DFT results

[transition-state theory on r2SCAN+rVV10] amorphous SiO2 with 4.1×10¹⁴ OH/cm², reaction O-H* + Ru(EtCp)2 → O-Ru(EtCp)* + EtCpH (Ru(EtCp)2 = bis(ethylcyclopentadienyl)ruthenium) at a full inhibitor layer of acetic acid (bound by AcOH + OH* → C2H3O2* + H2O; 3.4 per nm²), less one molecule per cell,, 1.45 nm² surface unit cell, gas-phase pressure of 10 Pa (remark: not checked against measurements; one patch of a glass that a learned potential made; the slab has a lower form; with estimated vibrations): log10 k_des (k_des in s⁻¹) for the gaseous product at 250 °C = 9.0